First-principles data

| crystal | system | method | remark | result |
|---|---|---|---|---|
| alpha-cristobalite SiO$_{2}$ (101) surface, single silanol coverage 4.9 /nm² | reaction O-Hf(NEtMe)3* + HCOOH → O-Hf(NEtMe)2(O2CH)* + HNEtMe (co-reactant's ligand exchange; following O-H* + Hf(NEtMe)4 → O-Hf(NEtMe)3* + HNEtMe; the grafted Hf is bonded to one O and one OH of the surface), surface supercell of 1.63 nm² | rev-vdW-DF2//r²SCAN+rVV10 | not checked against measurements; includes a rearrangement after desorption; other bonds change too | desorption energy of the volatile product -0.14 eV |
| Cl-passivated Si(001)-2×1 | reaction AsH3(g) + Cl* → AsH2* + HCl(g) (exchange with a surface group; the two bonds swap partners) at a surface Si atom, simulation cell of area 2.36 nm² | rev-vdW-DF2//r²SCAN+rVV10 | not checked against measurements; includes a rearrangement after desorption | energy of desorption of the volatile reaction product -0.17 eV |
| hydroxylated monoclinic HfO$_{2}$(001) with 7.6 bridging OH/nm² | reaction O-H* + ZrCp(NMe2)3 → O-Zr(C5H5)(NMe2)2* + HNMe2 (first ligand exchange), surface supercell of 1.06 nm² | rev-vdW-DF2//r²SCAN+rVV10 | not checked against measurements; includes a rearrangement after desorption | desorption energy of the volatile product -0.20 eV |
| a-Si$_{3}$N$_{4}$ surface model with 4.3 NH$_{2}$ sites and 4.3 NH sites per nm² | etch step (*N)2SiF2 + HF(g) + H2O(g) → (*N)SiF3 + *NH + H2O(g) (HF breaking the Si-N back bond, with H2O as the proton's relay; once the site has reacted with 1 HF), reacting Si: initial d(Si-F) = 1.59, 1.61 Å, d(Si-N) = 1.73, 1.75 Å, 1.73 Å bond broken, 1.16 nm² supercell | r²SCAN+rVV10 | not checked against measurements; a better way to the gas may need less; its edge-sharing tetrahedra may be unusually reactive; one patch of a glass that a learned potential made; one site of one small amorphous model; the surface is metastable, as it has a lower form | E$_{des}$ of the gaseous product 0.57 eV |
| otherwise unpassivated Si(001)-(2×1) with Ge in the topmost layer | reaction SnH2* → Sn* + H2(g) (elimination from an adsorbed fragment; the group's H leaves with one of its own H atoms) bridging neighbouring atoms of two dimers in one row (Ge and Ge), surface supercell of 2.36 nm² | rev-vdW-DF2//r²SCAN+rVV10 | not checked against measurements; the surface rearranged as it relaxed | desorption energy of the volatile product 0.08 eV |